DFT results

| Formula | Symmetry | System | Functional | Remark | Result | measured |
|---|---|---|---|---|---|---|
| MnTcO₃ | R3c | j: 0.35, double counting: following, kelvin: 600 | PBEsol+DMFT at 600 K with J = 0.35 eV | - | magnetic-ion PDOS normalized to the total DOS at the poorer DMFT gap edge (0 when the gap is absent or determined by a wide band) 67 % | - |
| CrHfTaO₆ | Fdd2 | - | PBE | - | total magnetic moment per atom 0.00 μB/atom | - |
| ThSiF₈ | Amm2 | - | r2SCAN+rVV10 | - | G-modulus 20.5 GPa; E 54.2 GPa | - |
| NaMgF₃ | Pnma | - | r2SCAN0 | - | total magnetic moment per atom 0.00 μB/atom | - |
| RhBe₃ | P6₃/mmc | - | PBE | - | incompressibility 163 GPa | - |
| Na2H2S3O10F2 | P21212 | - | DD-r2SCANH | - | calculated energy gap 11.10 eV | - |
| Tl₂O₃ | Pmma | - | r2SCAN | - | D_calc 10.11 g/cc; formation energy with respect to competing phases 60 meV/atom; cohesive energy per atom 3.26 eV atom⁻¹; total density of states (TDOS) at EF 0.07 per eV per atom | Tl2O3 (Ia-3): density = 9.65 g/cm³ (288 to 298 K, brown form), cohesive energy = 3.12 eV per atom (heats of formation) |
| KSnI₃ | Pnma | - | r2SCAN | - | cell volume per atom 42.8 A^3/atom | - |
| Tl₂PaUO₆ | Fm3̄m | - | r2SCAN+U | the magnetic order is undecided | largest atomic magnetic moment 0.91 μB; net magnetization 0.00 T; min(E_non-FM) − EFM 0.0 meV per magnetic atom | - |
| W₉B₄P₄ | P4̄m2 | non-spin-polarized | r2SCAN | - | ΔEf -0.28 eV atom⁻¹ | - |
| W₂Co₃Ni₃ | P6₃/mmc | - | r2SCAN | - | cell volume per atom 11.4 A^3/atom | - |
| KAgO | P4₂/mmc | - | HSE06 | - | calculated min. direct gap 3.50 eV | - |